We ran RPBE//r2SCAN+rVV10 on reconstructed SrO-terminated tetragonal SrTiO3(001) after hydroxylation, with bridging OH on two Sr and lattice OH, in which 5.0 OH per nm² have been replaced by Br (1.21 nm² cell) (remark: a rebuilt layer, which a real surface needn't reach) and found that its shift of the vacuum level from the unmodified surface (against the potential deep in the slab) is 2.21 eV.
We ran RPBE//r2SCAN+rVV10 on OH/H-terminated GaN(10-10) (OH on every top Ga, H on every top N) with 1.0 OH nm⁻² exchanged for Cl (0.99 nm² cell) and found that its shift of the vacuum level from the unmodified surface (against the potential deep in the slab) is 0.26 eV.
When a rearranged form of amorphous Al2O3 with F, after replacing 5.4 O per nm² by 2 F each (1.11 nm² cell) is calculated with RPBE//r2SCAN+rVV10 (remark: a rebuilt layer, which a real surface needn't reach; one patch of a glass that a learned potential made), the shift of the vacuum level from the unmodified surface (against the potential deep in the slab) is -0.59 eV.